First-principles data

amorphous SiO2 with 4.1 OH per nm², band of the rock of CH3 bonded to N (the lower in wavenumber of 2 such; 3 modes per cell) at the reacting site after the step O-H* + SiMe3(NMe2) → O-SiMe2(NMe2)* + CH4, 1.5 nm² cell by r²SCAN+rVV10 (remark: such values missed their lab check in r2SCAN+rVV10; one small patch, and a learned potential made the glass; noisy force constants; the product may have lower forms) -> intensity-weighted mean harmonic frequency 1146 1/cm, harmonic band position after H → D exchange 924 1/cm
diamond cubic Si in Fd-3m, Sb on Si's site next to interstitial C, charge 0, Cs symmetry, local vibrational mode: the 3rd highest of 3, mostly of atoms other than the defect's C by HSE06 at r²SCAN's lattice -> harmonic vibrational frequency (64-site supercell, single k-point) 548 1/cm